Within SevenNet-l3i5 (machine-learned potential), MnFeCo2P2 in Pmn21 is found to have a volume per atom of 11.0 Å³ per atom.
A neutral barium-site vacancy in cubic barium metatitanate (35-atom cell) was studied in PBE+U, where its maximum local spin moment equals 0.114 Bohr magnetons.
bismuth arsenide(11-20) surface in R3m (8.4 Å film) was studied in PBE, where its E_vac − E_CBM equals 4.34 eV.
CoNi2Al3(10-10) surface in P-3m1 (10.5 Å film) was studied in MACE-MPA-0 (machine-learned potential), where its γ_surf equals 1.96 J m⁻².
Within PBEsol, a substitutional carbon impurity at the boron site in tungsten tetraboride in Immm (under +1.5% of biaxial strain in the (001) plane, 1 in 32) is found to have an average DOS within approximately ±0.4 eV of the Fermi level of 0.116 states/eV per atom.
Within PBEsol, a neutral lattice vacancy in cobalt metal in Fm-3m (27-atom cell, from the pure elements) is found to have a defect formation enthalpy ΔHf of 2.07 eV. When Co (fcc, Fm-3m) is measured, the vacancy formation energy is 1.25 eV (polycrystal, 833 to 1333 K, inferred from quenched-in internal friction, attribution to single vacancies uncertain, quenching).
HfNbCN in P3m1 was studied in MS2 (remark: doubtful: it includes the strain energy of another functional's geometry), where its enthalpy of formation equals -1.10 eV atom⁻¹.
P substituting for Ge (site 3 of 5) in SnGe in Imm2 (1 in 15) was studied in LDA, where its substitution energy E_sub equals 0.34 eV.
Within rigid-ion Morse (force field), LiNbO3-type magnesium metasilicate(11-20) surface (9.7 Å film) is found to have a γ_surf of 1.68 J m⁻².
Within PBE, the (10-11) surface of Li2AgGe in R-3m (7.7 Å film) is found to have a γ_surf of 0.87 J m⁻².
Within PBEsol, cubic nickel diphosphide(001) surface (5.4 Å film) is found to have an ionization potential (IP) of 5.00 eV.
Within PBEsol, a neutral Li vacancy in LiMnO2 in Fddd (32-atom cell, from the pure elements) is found to have a defect formation enthalpy ΔHf of 2.42 eV.
L11 CoPt(11-20) surface (8.1 Å film) was studied in PBE, where its mean nearest-neighbour distance equals 2.542 angstrom, its slab thickness between the outermost nuclei equals 6.735 angstrom and its shortest interatomic contact equals 2.450 angstrom.
Within Stillinger-Weber (force field), Cd4TeSSe2 in Pm is found to have a mixing enthalpy with respect to R3m Cd2SSe and R3m Cd2TeSe of 10.36 meV atom⁻¹.
Within r²SCAN, KO3Cl(100) surface in Pnma (6.9 Å film) (remark: doubtful: it includes the strain energy of another functional's geometry) is found to have a γ_surf of 0.12 J m⁻².
A substitutional gold impurity at the copper site (next to 8 Cu and 4 Ni) in CoNiCu2 in P4mm (under -3.6% of biaxial strain in the (001) plane, 1 in 18) was studied in LDA, where its substitution energy E_sub equals 0.54 eV.
BaSnTi2O6 in I4mm was studied in PBE, where its a-axis length equals 5.441 angstrom, its c lattice constant equals 9.876 angstrom, its mass density equals 5.086 g/cm³, its mean nearest-neighbour distance equals 2.000 angstrom and its mean Sn–neighbor distance (4 nearest neighbors) equals 2.310 angstrom.
Within LDA, L12 Pd3Sn(111) surface (9.2 Å film) is found to have a workfunction of 5.11 eV.
A sheet of CuGaBr4 in P2/m (1 layer) was studied in LDA, where its ionization potential (IP) equals 5.44 eV.
Within PBE+D3(BJ), the (010) surface of CdSb in Pbca (12.2 Å film) is found to have a calculated lowest direct bandgap of 0.783 eV.
Al2CTe in R3m was studied in SevenNet-l3i5 (machine-learned potential), where its enthalpy of formation equals -0.06 eV atom⁻¹.
The neutral nitrogen self-interstitial in delta-molybdenum mononitride in P63mc (32-atom cell) was studied in r²SCAN, where its average DOS within approximately ±0.4 eV of the Fermi level equals 0.379 states/eV per atom.
Within HSEsol, Zn2SSe(10-10) surface in P63mc (6.8 Å film) is found to have a calculated energy band gap of 2.61 eV.
Within PBEsol, InGaS3(11-20) surface in R3c (6.4 Å film) is found to have an ionization potential (IP) of 6.30 eV.